First-principles data

crystal  case  functional  remark  core-level Fe 2p3/2 binding-energy shift (relative to Fe bonded to 10 C in gaseous FeCp2) [eV]  final-state (screening) part of the Fe 2p3/2 shift (relative to Fe bonded to 10 C in gaseous FeCp2) [eV]
OH-terminated α-cristobalite SiO2(101) bearing 4.9 single Si–OH groups per square nanometer  Fe atom (in FeHO; bonded to O, and to 2 O of the surface) of the adsorbed product of the step O-Fe(C5H5)* + H2O → O-Fe(OH)* + CpH (earlier: FeCp2 binds at O-H and loses Cp as CpH), at a coverage of 0.61/nm²  r2SCAN ΔSCF on r2SCAN+rVV10 geometries  not checked against measurements; the product may have lower forms; less sure, as electrons probably drifted into a level that the hole pulls down; about the mean of a spin-split line; functionals disagree widely; less sure for a transition metal in a compound  2.45  1.02